Computed values

Q: What does GGA-PBEsol give for Ag2CuIn in P-6m2 (at 4 GPa)?
A: The volume per atom is 16.1 Å³ per atom.

Task: estimate the SevenNet-0 (machine-learned potential) result for cubic strontium stannate in Pm-3m.
Answer: G_Hill 78.90 GPa, Hill-averaged Young's modulus 198.6 GPa, stiffness matrix element C11 258.7 GPa, stiffness matrix element C12 76.35 GPa, stiffness matrix element C44 71.62 GPa and Poisson's ratio (Voigt–Reuss–Hill average) 0.259